DFT results

r2SCAN run on Ba6Au5Ge (Cmmm) finished: states at the Fermi level = 0.83 per eV per atom
r2SCAN run on SrZn5Ga7 (Imm2) finished: colour CIELAB (L*) = 91, colour CIELAB (a*) = 1, colour CIELAB (b*) = -1, colour CIELAB (C*) = 1
r2SCAN run on SnZn8Cu4 (#139) (remark: metallic, and in good metals electrons carry most of the heat) finished: bulk over shear modulus = 9.84, longitudinal sound speed = 3.80 km/s, transverse sound speed = 1.14 km/s, mean sound speed = 1.30 km/s, Debye temperature = 159 K, minimum lattice thermal conductivity = 0.57 W/(m K)
r2SCAN run on Mg2HfNbN4 (P2/m) finished: reflectance (450 nm) = 30 %, reflectance (550 nm) = 18 %, reflectance (633 nm) = 11 %, reflectance (650 nm) = 10 %